## Na2O (sodium oxide) in Fm-3m, pressurized to 15 GPa
HSE06@PBE results
calculated bandgap: 4.42 eV